Simulation summary

At the PBEsol level, Bi4Sr4Rb3K [I4mm] (+3.6% biaxial strain in the (001) plane, other dimensions held) shows a strain-induced change in total energy of 10.70 meV/atom and a ⟨σ_∥⟩ (tension positive) of 0.960 GPa.

According to r2SCAN, HfRuIrAl [F-43m] (+2% uniaxial strain along [111]) has a strain-induced change in total energy of 5.760 meV/atom and an applied uniaxial stress (σ > 0 for tension) of 6.042 GPa.

At the optPBE-vdW level, strontium hafnate (SrHfO3) [Cmcm] (+1.5% biaxial strain in the (010) plane) shows a strain-induced change in total energy of 5.268 meV/atom and a ⟨σ_∥⟩ (tension positive) of 4.203 GPa.

At the PET-OMAD-S (machine-learned potential) level, silica (SiO2) [P6_322] (+2.4% uniaxial strain along [0001]) shows a strain-induced change in total energy of 5.911 meV/atom and an applied uniaxial stress (σ > 0 for tension) of 5.011 GPa.

According to rMS-RPBEl, GaW2C [R3m] (+2.4% biaxial strain in the (0001) plane) (remark: doubtful) has a strain-induced change in total energy of 8.916 meV/atom.

According to PET-MAD-S 1.6 (machine-learned potential), Cs5F4Cl [C2/m] (+1.12% shear strain between [100] and [010]) has a strain-induced change in total energy of 0.203 meV/atom and a shear component of the stress tensor of 0.183 GPa.

At the r2SCAN level, Ru3TaGe2 [P4/mmm] (+1.6% uniaxial strain along [001]) (remark: doubtful) shows a strain-induced change in total energy of 2.700 meV/atom.

At the PET-OMat-S (machine-learned potential) level, Hf3SnO8 [I-42m] (+3.6% biaxial strain in the (001) plane) shows a strain-induced change in total energy of 43.34 meV/atom and a ⟨σ_∥⟩ (tension positive) of 16.03 GPa.

According to r2SCAN+SOC, TaKAs2 [I-42d] (-0.8% biaxial strain in the (001) plane) has a strain-induced change in total energy of 0.444 meV/atom and a ⟨σ_∥⟩ (tension positive) of -0.263 GPa.

According to vdW-DF2, ZnBeTe2 [Pmn2_1] (+1.2% uniaxial strain along [001]) has a strain-induced change in total energy of 0.596 meV/atom and an applied uniaxial stress (σ > 0 for tension) of 0.593 GPa.

At the PBEsol level, ZrMgN2 [R-3m] (-2% biaxial strain in the (0001) plane) shows a strain-induced change in total energy of 15.28 meV/atom and a ⟨σ_∥⟩ (tension positive) of -10.96 GPa.

According to r2SCAN, NbTaGa2Ba2O10 [P-1] (+2.4% biaxial strain in the (001) plane) has a strain-induced change in total energy of 7.421 meV/atom and a ⟨σ_∥⟩ (tension positive) of 3.449 GPa.

At the LDA level, Mg2SnGeN4 [Pmn21] (-1.5% uniaxial strain along [100]) shows a strain-induced change in total energy of 2.279 meV/atom and an applied uniaxial stress (σ > 0 for tension) of -4.010 GPa.

At the PBEsol level, Al3GaN4 [R-3m] (+0.75% uniaxial strain along [1-100]) shows a strain-induced change in total energy of 0.713 meV/atom and an applied uniaxial stress (σ > 0 for tension) of 3.675 GPa.

At the PBEsol level, lead metaniobate (PbNb2O6) [C2/m] (+3% biaxial strain in the (001) plane, other dimensions held) shows a strain-induced change in total energy of 20.52 meV/atom and a ⟨σ_∥⟩ (tension positive) of 7.048 GPa.

At the LDA level, calcium fluoride (CaF2) [Fm-3m] (+3% biaxial strain in the (110) plane) shows a strain-induced change in total energy of 11.38 meV/atom and a ⟨σ_∥⟩ (tension positive) of 4.512 GPa.